DFT results

| compound | case | method | remark | trap energy E<sub>T</sub> − E<sub>V</sub> for the +1/0 transition, referenced to the Ge valence band [eV] | E<sub>c</sub> − E(+1/0), Ge [eV] | (+1/0) charge transition level above the a-GeO<sub>2</sub> VBM [eV] | CTL (+1/0) depth below the a-GeO<sub>2</sub> CBM [eV] |
|---|---|---|---|---|---|---|---|
| a regular Ge-Ge bond near the interface of nitrided GeO2 on Ge(001) | 1.1 Å into the Ge from interface 2, at a site bonded to 3 Ge + 1 N | HSE06 | one site in one model; one charge is only metastable; its rebonding leaves an atom further out short of a bond; this method missed its lab check | -1.27 | 1.93 | 2.08 | 3.11 |